Neutral Te on the Se site (Te_Se) in ordered CrSe0.5Te0.5 in P-3m1 (32-atom host supercell, chemical potentials taken from the elemental phases) was studied in PBE, where its formation energy equals 0.5 eV.
A nanosheet of ordered Hf0.8Zr0.2Se2 in C2/m (1L nanosheet) was studied in vdW-DF-C09, where its directional harmonic mean hole mass ⟨1/mh*⟩⁻¹ equals 0.174 mₑ.
TaSn2S6 in P-3m1 was studied in r2SCAN+SOC, where its near-Fermi-level density of states (DOS, window half-width ≈ 0.4 eV) equals 0.203 states/eV per atom.
The (11-20) surface of InGaNSb in R3m (7.7 Å film) was studied in PBE, where its EA equals 4.3 eV.
Within LDA, a (010)-oriented slab of TiNbO4 (approximately 10 Å in thickness, {110}-oriented in the parent tetragonal frame, sulfur in place of the outermost oxygen) is found to have a near-Fermi-level density of states (DOS, window half-width ≈ 0.2 eV) of 0.548 states/eV per atom.
A (111) slab of γ-nickel (8.0 Å thin film) was studied in PBE, where its net magnetization equals 0.6 μ_B/atom.
Within MACE-MPA-0+D3(BJ) (machine-learned potential), CaAl2Ga2O7 in P-1 is found to have a polycrystalline shear modulus in the Voigt-Reuss-Hill approximation of 39.66 GPa, an isotropic Young's modulus in the Voigt–Reuss–Hill (VRH) scheme of 105.6 GPa, an ω_max(Γ) of the simulation cell of 843.0 cm^-1, a CaGa4O7–CaAl4O7 mixing energy (C2/c endmembers as reference) of 3.639 meV per atom, a Poisson's ratio (Hill) of 0.332 and a longitudinal wave speed cL in a polycrystal of 6.581 km/s.
Within PBE, a (11-20) slab of ordered CaSe0.5Te0.5 in R-3m (8.7 Å thin film) is found to have an average nearest-neighbour interatomic distance of 2.921 Å, a film thickness (nucleus to nucleus) of 7.044 Å and a shortest interatomic distance of 2.866 Å.
Within LDA, As incorporated on the Se sublattice (As_Se) in Tl3VSe4 in I-43m (6.25% As-doped) is found to have a computed largest Eg near the Fermi energy of 1.069 eV and a computed E_LUMO − E_HOMO of 0.000 eV.
A sheet of InGaS2 in P-3m1 (3 layers) was studied in HSE06@PBE (remark: doubtful), where its VBM depth below vacuum equals 6.3 eV.
A (11-20)-oriented slab of ordered Ba0.5Sr0.5O (around 8 Å thick, {110} surface in the parent cubic setting, substitutional Ca on the outermost Ba sites) was studied in HSE06@PBE, where its computed min. direct gap equals 3.308 eV.
A nanosheet of ε-indium(II) selenide in P-6m2 (2L) was studied in r2SCAN+rVV10, where its electron band mass equals 0.17 mₑ.
A neutral Ge vacancy (V_Ge) in MgGeTi2O6 in R3 (simulation box of 40 atoms) was studied in HSE06, where its computed largest Eg near the Fermi energy equals 2.229 eV and its computed E_LUMO − E_HOMO equals 2.229 eV.
Within MS2, the (100) surface of NiCu6 in C2/m (12.6 Å film) (remark: doubtful: the k-mesh, or the interpolation on it, may be too coarse) is found to have a near-Fermi-level density of states (DOS, window half-width ≈ 0.2 eV) of 0.457 states/eV per atom.
The (010) surface of In2GaAlSb4 in Cm (6.8 Å film) was studied in r2SCAN+D3(BJ) (remark: doubtful: it includes the strain energy of another functional's geometry), where its specific surface energy equals 0.6 J/m2.
Al2InGa2P3As2 in Cm was studied in PBE+D3(BJ), where its computed min. direct gap equals 1.106 eV.
In substituting for Cd in CdZnS2 in P-4m2 (under -1.5% of biaxial strain in the (001) plane, 1 in 8) was studied in PBE, where its energy of substitution equals 1.1 eV.
Within PBEsol, a (10-10)-oriented slab of ordered Ta0.5Nb0.5C (about 8 Å thick, with germanium in place of the outermost carbon) is found to have an average nearest-neighbour interatomic distance of 2.262 Å, a distance between the outermost atomic planes of 8.632 Å and a shortest interatomic distance between a substituted site and the remainder of the film of 2.711 Å.
Within r2SCAN+D3(BJ), a neutral Mo vacancy (V_Mo) (site 1 of 2) in Ta2Mo2SSe7 in P3m1 (simulation box of 36 atoms) is found to have a mean outward NN displacement Δr around the defect of 0.060 Å and a max. displacement of host atoms of 0.106 Å.
Within PBE, Si incorporated on the N sublattice (Si_N) (4-fold site) in HgTiN2 in P3m1 (substituted fraction x = 1/18) is found to have an a-axis lattice constant of 3.507 Å, a lattice constant c of 5.750 Å, a mean distance between the dopant and its 4 nearest neighbours of 2.500 Å and a relative change in volume per atom of 4.187 %.
The (0001) surface of MoRu3 in P63/mmc (10.7 Å film) was studied in r²SCAN, where its near-Fermi-level density of states (DOS, window half-width ≈ 0.2 eV) equals 0.887 states/eV per atom.
Within optB88-vdW, the (0001) surface of Pt2Ga3 in P-3m1 (5.2 Å film) (remark: doubtful: it includes the strain energy of another functional's geometry) is found to have a specific surface energy of 1.0 J/m2.
Within PBE+D3(BJ), SrFI in P4/nmm is found to have an electron band mass of 0.42 mₑ.
A (010) slab of ordered Ge0.5Si0.5O2 in Cmmm (9.2 Å thin film) was studied in HSE06@PBE, where its computed min. direct gap equals 3.785 eV.